Simulation summary

formula; symmetry; method; computed onset above band gap [eV]; onset of direct absorption at 10 per μm [eV]; direct absorption at 589 nm [per μm]; efficiency of an ideal solar cell 0.5 μm thick by direct absorption [%]
AgHg2I; R3m; r2SCAN+rVV10 shifted to the HSE06 gap; 0.26; 1.69; 28; 14.5
Rb3Y2NpSe6; C2/m; r2SCAN+rVV10 shifted to the HSE06 gap; 0.15; 4.06; 0.00; 15.5
AgBi2CuO2S2; P-4m2; r2SCAN shifted to the HSE06 gap; 0.32; 2.61; 3.3; 21.2
Hg6Ge2O7; C2/m; r2SCAN shifted to the HSE06 gap; 0.40; 3.49; 0.00; 4.9
TlPaOS2; P4/mmm; r2SCAN shifted to the HSE06 gap; 0.04; 2.46; 0.00; 15.1
rhombohedral PuTlSe2; R-3m; r2SCAN+rVV10 shifted to the HSE06 gap; 0.60; 2.70; 0.00; 9.0
orthorhombic Ca2Tl2O5; Cmc21; r2SCAN shifted to the HSE06 gap; 0.66; 3.23; 0.00; 6.8
Sr8As5Cl; I-4; r2SCAN+rVV10 shifted to the HSE06 gap; 0.17; 2.43; 2.2; 21.8
rhombohedral CeLa3Rb3S8; R-3m; r2SCAN+rVV10 shifted to the HSE06 gap; 0.20; 2.93; 0.00; 6.7
monoclinic TiSc2Te4; C2/m; r2SCAN+rVV10 shifted to the HSE06 gap; 0.19; 1.23; 27; 24.0
monoclinic Mn3Zn2LiO8; C2/m; r2SCAN+U shifted to the HSE06 gap; 0.58; 3.81; 0.00; 8.8
triclinic TcHBrCl6; P1; r2SCAN+rVV10 shifted to the HSE06 gap; 0.06; 3.11; 0.00; 7.9